Calculated properties

| crystal | space group | system | method | remark | result |
|---|---|---|---|---|---|
| [Pt(H₂O)₄]²⁺(aq) + C₁₀H₁₂N₂O₈⁴⁻(aq) ⇌ [Pt(C₁₀H₁₂N₂O₈)]²⁻(aq) + 4 H₂O | - | ligand, in any protonation state: ethylenediaminetetraacetate | ωB97M-V/C-PCM//B3LYP-D4 with no outer waters | the same calculation in ωB97M-V/SMD missed its lab check | log10 of the stability constant at 25 °C 74.8 |
| amorphous Ga-Zn oxide (Ga:Zn = 5:1) | - | Ga atom (bonded to 4 O; 3.59 Å from the defect) at an O vacancy (charge 0; the missing O was bonded to 2 Ga and 1 Zn; nearest metals Ga at 1.4 Å, Ga at 1.6 Å, Zn at 2.3 Å, Ga at 2.8 Å and Ga at 3.2 Å) | LAK on r2SCAN geometries | such values missed their lab check; a learned potential made the glass | ⁷¹Ga quadrupole coupling C_Q (eQV_zz/h) -7.9 MHz |
| Si vacancy near the interface of nitrided SiO2 on Si(110) | - | 2.7 Å into the Si from interface 1, at a site bonded to 4 Si | HISS | one site in one model; one charge is only metastable; a nearby site is lower; a lower state of another sort isn't counted; the same calculation in HSE06 missed its lab check | energy of the -1/-2 charge transition level above the valence-band maximum of silicon 1.48 eV |
| clean monoclinic HfO₂(1̄11) surface | - | one impact of a neutral 25 eV Ar atom, incident at 30° from the normal, on a line that passes 0.55 Å from Hf 1.2 Å below the top and 1.68 Å from O 0.6 Å below the top, slab at 0 K, depths below the host's highest atom, negative above it | r2SCAN molecular dynamics | one trajectory, not a mean | rise in potential energy 1.2 fs into the simulation -0.03 eV; rise in potential energy 7.1 fs into the simulation -0.04 eV; rise in potential energy 13 fs into the simulation 0.07 eV; rise in potential energy 18.9 fs into the simulation 0.91 eV; rise in potential energy 24.9 fs into the simulation 7.17 eV; rise in potential energy 30.2 fs into the simulation 19.02 eV |
| the reaction Ru(tmm)(CO)3* → Ru(CH2C(CH)CH2)(CO)3* + H* on Al-terminated RuAl(100) precovered with 16.1 H per nm² | - | 1.61 nm² cell, tmm: trimethylenemethane | harmonic transition-state theory on rev-vdW-DF2 | this method missed its lab check on clean surfaces' barriers; any barrier to entering the layer is left out; may be too fast, as any rise to the separated fragments isn't counted | log10 of the reactive uptake coefficient at 300 °C, excluding site blocking by the layer 0.0 |
| Si substituting for Al at the Σ5 (310)[001] symmetric tilt grain boundary in θ-CuAl2 | - | 1.1 solute atoms per nm² | LAK + Landauer transport | the same calculation in r2SCAN missed its lab check on pure metals' clean boundaries; may include another fault beside the boundary; may not be converged | change in specific resistance relative to the clean grain boundary 0.035 fΩ m²; AR 0.559 fΩ m²; mean electron reflection probability 33.7 %; ballistic Landauer conductance per unit area 0.6033 ×10¹⁵ S/m² |
| bilayer of PtSSe (S-Pt-Se from the bottom) in AbC CaB stacking | - | sites lettered from the bottom, anions in capitals | optB86b-vdW | not checked against measurements | potential step ΔV (upper minus lower vacuum) 1301.6 mV |
| addition reaction WOF₄ + N₂H₄ → W(NH₂NH)(OH)F₄ in the gas phase | - | - | ωB97M-V//ωB97X-D3(BJ) | not checked against measurements | ΔH of reaction at 298 K -33.9 kJ mol⁻¹; Gibbs free energy of the products relative to the reactants at 100 °C and 1 bar 29.3 kJ mol⁻¹; Gibbs free energy of the products relative to the reactants at 200 °C and 1 bar 46.0 kJ mol⁻¹; Gibbs free energy of the products relative to the reactants at 300 °C and 1 bar 62.3 kJ mol⁻¹; Gibbs free energy of the products relative to the reactants at 400 °C and 1 bar 78.3 kJ mol⁻¹ |
| α-cristobalite SiO2(101) with 4.9 single silanols per nm² | - | band of the skeletal bend at CH bonded to two C and O (mixed with the rock of CH3 bonded to C; skeletal bend at Hf bonded to two Cl and three O; 2 modes per cell) at the reacting site after the step O-HfCl3* + iPrOH → O-HfCl2(OiPr)* + HCl (earlier: HfCl4 binds at O-H and loses Cl as HCl), 1.6 nm² cell | PBEsol | not checked against measurements; another conformer than in r2SCAN+rVV10; the product may have lower forms | infrared intensity per cell for polarization perpendicular to the surface 7.3 km/mol |
| MoSi₂ | I4/mmm, tetragonal | vanadium diffusion via vacancies, on Mo's site, paired with a vacancy of Mo | optB86b-vdW on r2SCAN geometries | the same calculation in r2SCAN missed its lab check; may not be converged with the cell's size; an upper bound | Ea for diffusion at constant cv 5.88 eV |
| bilayer of α-In2Se3-type In2S3 (fourfold side down) on α-In2Se3-type In2S3 (fourfold side up) in AcBbA AbBcA stacking | - | under a vertical pressure of 8 GPa, sites lettered from the bottom, anions in capitals | HSE06-D3(BJ) on r2SCAN+rVV10 geometries | not checked against measurements; a layer's own planes slip at some shifts, so it may keep its form only by symmetry; sensitive to the layer spacing, which this method didn't relax | energy (enthalpy) relative to AcBbA BcCaB stacking 607.95 meV per unit cell |
| intermediate of the gas-phase ligand exchange Ru(Me-amd)2(CO)2 + AlCl3 → Ru(Me-amd)Cl(CO)2 + Al(Me-amd)Cl2 | - | singlet, with both the old and the new bonds; Me-amd: N,N'-dimethylacetamidinate | ωB97X-D3(BJ) | - | Al-N bond distance (bond that forms during the reaction) 1.87 angstrom; Mayer bond index of the Al-N bond that the reaction creates 0.84 |